{"compound": "Co(acac)2 adsorbed on Si-terminated CoSi2(111) precovered with 4.7 I per nm²", "system": "1.49 nm² cell, acac: acetylacetonate", "method": "rev-vdW-DF2", "longest intra-adsorbate C-C bond length [Å]": 1.50, "intramolecular Co–O bond length of the adsorbed species [Å]": 1.84, "intramolecular C–O bond length of the adsorbed species [Å]": 1.29}
{"compound": "Cu(CF3C(O)CC(CF3)O)(vtms) adsorbed on Al/Cu-terminated θ-CuAl2(101)", "system": "vtms: vinyltrimethylsilane, SiC5H12", "method": "rev-vdW-DF2", "remark": "a bond is so stretched that an adsorbate may be little more than its pieces", "longest intra-adsorbate C-C bond length [Å]": 1.53, "d_max(C-Si) within the adsorbate [Å]": 1.90, "d_max(O-C) within the adsorbate [Å]": 1.35, "d_max(C-F) within the adsorbate [Å]": 1.37}